Compound & Space group & Case & Method & Magnetic moment per atom [μB per atom] \\
\hline
BaSrBi$_{2}$NiTe$_{2}$O$_{12}$ & R3 & - & DFT (PBEsol) & 0.1 \\
Fe$_{3}$Co$_{2}$Pd(101) surface & P4/mmm & 10.4 Å film & optB88-vdW & 2.1 \\